Q: What does LAK on r2SCAN geometries give for an O atom (bonded to 1 In, 1 Ga and 2 Zn at 1.90 to 2.24 Å) in amorphous InGaZnO₄ with a low mass density of 5.53 g cm⁻³ (defect-free, quenched sample 6) (remark: such values missed their lab check; a learned potential made the glass)?
A: The oxygen-17 quadrupolar coupling C_Q is 2.62 MHz.